DFT results

r2SCAN+rVV10 run on clean (111) surface of platinum, O atom (in Cl2MoO; bonded to Mo) of the adsorbed product of the step MoO2Cl2 → MoOCl2* + O*, adsorbed at an areal density of 0.94/nm² (remark: the program warned about the relaxation's electronic state; the product may have lower forms) finished: interatomic distance between bonded O and Mo atoms = 1.66 Å, Δz above the uppermost heavy atom of the adsorbate-free surface = 3.0 Å
r2SCAN+rVV10 run on bare AlN (101̄0) substrate, O atom (bonded to Mo, and to Al of the surface) of intact adsorbed MoO2Cl2, adsorbed at an areal density of 1.08/nm² (remark: partly dissociated, with a bond stretched by over 18%; at best metastable, as a reacted form is lower) finished: interatomic distance between bonded O and Mo atoms = 1.78 Å, O(adsorbate)-Al(surface) bond distance = 1.84 Å, Δz above the uppermost heavy atom of the adsorbate-free surface = 1.6 Å
r2SCAN+rVV10 run on hydroxylated monoclinic HfO2(-111), with 2.3 terminal OH and 2.3 bridging OH per nm², O atom (in HMoO3; bonded to Mo, and to Hf of the surface; one of 2 alike) of the adsorbed product of the step O-MoO2Cl* + H2O → O-MoO2(OH)* + HCl (earlier: MoO2Cl2 binds at O-H and loses Cl as HCl), coverage 0.76 per nm² (remark: the product may have lower forms) finished: interatomic distance between bonded O and Mo atoms = 1.79 Å, O(adsorbate)-Hf(surface) bond distance = 2.16 Å, Δz above the uppermost heavy atom of the adsorbate-free surface = 0.4 Å
r2SCAN+rVV10 run on Si(100)-(2×1) with two H atoms per dimer, one at each end, O atom (in Cl2HMoO; bonded to Mo) of reacted MoO2Cl2 (split into Cl2HMoO (with H from the slab, on Si) and O (on Si)), adsorbed at an areal density of 0.85/nm² (remark: other products may be lower) finished: interatomic distance between bonded O and Mo atoms = 1.66 Å, Δz above the uppermost heavy atom of the adsorbate-free surface = 2.6 Å
r2SCAN+rVV10 run on clean (101) face of TiO₂ in the anatase structure, O atom (in Cl3MoO; bonded to Mo, and to Ti of the surface) of reacted MoOCl4 (split into Cl3MoO (on O and Ti) and Cl (on Ti)), adsorbed at an areal density of 0.86/nm² (remark: other products may be lower) finished: interatomic distance between bonded O and Mo atoms = 1.70 Å, O(adsorbate)-Ti(surface) bond distance = 2.36 Å, Δz above the uppermost heavy atom of the adsorbate-free surface = 1.4 Å